- orthorhombic TiSi (Pnma, No. 62), interstitial nitrogen diffusion, in the slowest direction, along [001]: RPBE + harmonic transition-state theory on rescaled r2SCAN geometries and vibrations (remark: not checked against measurements) log₁₀ D (D in m²/s) at 100 °C -25.4, log₁₀ D (D in m²/s) at 400 °C -16.9, log₁₀ D (D in m²/s) at 800 °C -13.0, activation energy for diffusion from the Arrhenius slope at 400 °C 1.40 eV, base-10 logarithm of the Arrhenius prefactor for diffusion in m²/s at 400 °C -6.4
- cubic Rh (Fm-3m, No. 225), interstitial boron diffusion: PBEsol + harmonic transition-state theory on rescaled r2SCAN geometries and vibrations (remark: the same calculation in r2SCAN missed its lab check on diffusivities) log₁₀ D (D in m²/s) at 100 °C -38.1, log₁₀ D (D in m²/s) at 400 °C -24.1, log₁₀ D (D in m²/s) at 800 °C -17.5, activation energy for diffusion from the Arrhenius slope at 400 °C 2.34 eV, base-10 logarithm of the Arrhenius prefactor for diffusion in m²/s at 400 °C -6.6
- RuAl (Pm-3m), He migration by the interstitial mechanism: r2SCAN + harmonic transition-state theory (remark: not checked against measurements; the barrier differs much at the rougher settings that chose the path; most of the impurity would be trapped at vacancies, so a measured diffusivity would be lower) log₁₀ D (D in m²/s) at 100 °C -11.8, log₁₀ D (D in m²/s) at 400 °C -9.3, log₁₀ D (D in m²/s) at 800 °C -8.2, activation energy for diffusion from the Arrhenius slope at 400 °C 0.40 eV, base-10 logarithm of the Arrhenius prefactor for diffusion in m²/s at 400 °C -6.3
- additional Cl atom in a-Ti35Si22N43, mean over cells, no tunneling: r2SCAN + harmonic transition-state theory (remark: not checked against measurements; a most stable site has a host atom moved to another place, and a lower one may have been missed; mostly host atoms move at a saddle, so the prefactor is poor; the glass itself settled at a site, which makes this unsure; the chain of hops may not join up in DFT; for H in metallic glasses such barriers are mostly above the measured ones; a learned potential made the glass; may be off by several orders of magnitude) log10 diffusivity (m²/s, 25 °C) -71.9, log10 diffusivity (m²/s, 100 °C) -58.8, log10 diffusivity (m²/s, 400 °C) -35.7
- hexagonal Ru (P6_3/mmc, No. 194), interstitial phosphorus diffusion, in the fastest direction, along [001]: r2SCAN + harmonic transition-state theory (remark: not checked against measurements; the small cell strains the interstitial, raising its energy; the small cell strains the saddle, raising its energy; most of the impurity would be trapped at vacancies, so a measured diffusivity would be lower) log₁₀ D (D in m²/s) at 100 °C -19.0, log₁₀ D (D in m²/s) at 400 °C -13.4, log₁₀ D (D in m²/s) at 800 °C -10.8, activation energy for diffusion from the Arrhenius slope at 400 °C 0.93 eV, base-10 logarithm of the Arrhenius prefactor for diffusion in m²/s at 400 °C -6.4
- trigonal Ni2Al3 (P-3m1, No. 164), interstitial carbon diffusion, in the slowest direction, along [001]: r2SCAN + harmonic transition-state theory (remark: not checked against measurements) log₁₀ D (D in m²/s) at 100 °C -18.2, log₁₀ D (D in m²/s) at 400 °C -12.8, log₁₀ D (D in m²/s) at 800 °C -10.3, activation energy for diffusion from the Arrhenius slope at 400 °C 0.90 eV, base-10 logarithm of the Arrhenius prefactor for diffusion in m²/s at 400 °C -6.0
- TiSi2 (Fddd), S migration by the interstitial mechanism, at rest S takes a site of Si and pushes that atom out, with a the shortest axis and c the longest, in the fastest direction, along [001]: r2SCAN + harmonic transition-state theory (remark: not checked against measurements; most of the impurity would be trapped at vacancies, so a measured diffusivity would be lower) log₁₀ D (D in m²/s) at 100 °C -23.5, log₁₀ D (D in m²/s) at 400 °C -15.8, log₁₀ D (D in m²/s) at 800 °C -12.3, activation energy for diffusion from the Arrhenius slope at 400 °C 1.27 eV, base-10 logarithm of the Arrhenius prefactor for diffusion in m²/s at 400 °C -6.3
- tetragonal CuAl2 (I4/mcm, No. 140), interstitial oxygen diffusion, in the slowest direction, within the (001) plane: r2SCAN+rVV10 + harmonic transition-state theory on rescaled r2SCAN geometries and vibrations (remark: not checked against measurements) log₁₀ D (D in m²/s) at 100 °C -33.8, log₁₀ D (D in m²/s) at 400 °C -21.2, log₁₀ D (D in m²/s) at 800 °C -15.3, activation energy for diffusion from the Arrhenius slope at 400 °C 2.09 eV, base-10 logarithm of the Arrhenius prefactor for diffusion in m²/s at 400 °C -5.5
- cubic Ir (Fm-3m, No. 225), interstitial iodine diffusion, on the way I takes a site of Ir and pushes that atom out: r2SCAN+rVV10 + harmonic transition-state theory on rescaled r2SCAN geometries and vibrations (remark: not checked against measurements; the small cell strains the interstitial, raising its energy; the small cell strains the saddle, raising its energy; most of the impurity would be trapped at vacancies, so a measured diffusivity would be lower) log₁₀ D (D in m²/s) at 100 °C -29.3, log₁₀ D (D in m²/s) at 400 °C -18.8, log₁₀ D (D in m²/s) at 800 °C -14.0, activation energy for diffusion from the Arrhenius slope at 400 °C 1.74 eV, base-10 logarithm of the Arrhenius prefactor for diffusion in m²/s at 400 °C -5.8
- orthorhombic RhSi (Pnma, No. 62), interstitial boron diffusion, in the slowest direction, along [010]: PBEsol + harmonic transition-state theory on rescaled r2SCAN geometries and vibrations (remark: not checked against measurements) log₁₀ D (D in m²/s) at 100 °C -28.0, log₁₀ D (D in m²/s) at 400 °C -18.3, log₁₀ D (D in m²/s) at 800 °C -13.9, activation energy for diffusion from the Arrhenius slope at 400 °C 1.61 eV, base-10 logarithm of the Arrhenius prefactor for diffusion in m²/s at 400 °C -6.3
- cubic Ni3Si (Pm-3m, No. 221), interstitial boron diffusion: r2SCAN + harmonic transition-state theory (remark: not checked against measurements; most of the impurity would be trapped at vacancies, so a measured diffusivity would be lower) log₁₀ D (D in m²/s) at 100 °C -25.1, log₁₀ D (D in m²/s) at 400 °C -16.3, log₁₀ D (D in m²/s) at 800 °C -12.2, activation energy for diffusion from the Arrhenius slope at 400 °C 1.47 eV, base-10 logarithm of the Arrhenius prefactor for diffusion in m²/s at 400 °C -5.3
- hexagonal TaN (P-62m, No. 189), interstitial fluorine diffusion, on the way F takes a site of N and pushes that atom out, in the fastest direction, along [001]: PBEsol + harmonic transition-state theory on rescaled r2SCAN geometries and vibrations (remark: not checked against measurements; a lower path may have been missed) log₁₀ D (D in m²/s) at 100 °C -65.3, log₁₀ D (D in m²/s) at 400 °C -38.8, log₁₀ D (D in m²/s) at 800 °C -26.5, activation energy for diffusion from the Arrhenius slope at 400 °C 4.40 eV, base-10 logarithm of the Arrhenius prefactor for diffusion in m²/s at 400 °C -5.8